DFT results

tetragonal Ir₄PbB₄ (P4₂/n, #86) by PBE -> ΔE_f -0.14 eV per atom
monoclinic Si₅H₆Cl₈ (Cm, #8) by r2SCAN+D4 -> calculated electronic band gap 2.86 eV
Ba3ScSe4Cl (I4/mcm) by PBE -> density ρ 4.72 g/cm3, crystal binding energy relative to isolated atoms 4.45 eV per atom
TiTa2WN4 (P-6m2) by r2SCAN (remark: the magnetic order is undecided) -> maximum local magnetic moment 0.22 μ_B, saturation magnetisation μ_0M_s 0.00 T, absolute spin polarisation at the Fermi level 0.0 %, magnetic energy difference ΔE = E_other − E_FM (lowest-energy other order) -2 meV per magnetic atom
hexagonal GdPt₂B (P6₂22, #180) by r2SCAN -> modulus of elasticity in shear 50.4 GPa, Young's modulus 137 GPa
orthorhombic Al₄CO₄ (Cmc2₁, #36) by r2SCAN -> density ρ 2.74 g/cm3, ΔE vs. competing phases 37 meV atom⁻¹, crystal binding energy relative to isolated atoms 6.18 eV per atom
PuZr2Si2Sb2 (I4/mmm) by PBE -> volume 21.9 Å3/atom
cubic Lu₃TaN₄ (Pm-3m, #221) by r2SCAN -> volume 12.3 Å3/atom